Calculations on Na2Nb2Se3S (P3m1, trigonal) with PBEsol yield a Debye temperature from elastic constants of 355.7 K.

With MACE-MPA-0 (machine-learned potential), we obtain for Cu4Rh2Ti5Al (I4mm, tetragonal) a Debye temperature from elastic constants of 318.7 K.